1. C17H14ClN3O4S [P-1]: r²SCAN+rVV10 modulus of the chlorine nuclear quadrupole coupling e²Qq/h 68.7 MHz, highest nuclear quadrupole resonance frequency of chlorine 34.4 MHz
2. KLi2CeSb2 [P-3m1]: r²SCAN+rVV10 modulus of the lithium nuclear quadrupole coupling e²Qq/h 0.228 MHz, highest nuclear quadrupole resonance frequency of lithium 0.114 MHz, electric field gradient (EFG) V_zz at antimony nuclei 3.49 ×10²¹ V/m², Sb-site field-gradient asymmetry parameter 0.01, modulus of the antimony nuclear quadrupole coupling e²Qq/h 45.8 MHz, highest nuclear quadrupole resonance frequency of antimony 13.7 MHz